Formula; Space group; Method; Largest principal value of the lattice thermal conductivity tensor at 300 K (HSE06, phonon BTE) [W/m-K]
In2SrO4; Pnma; HSE; 9.60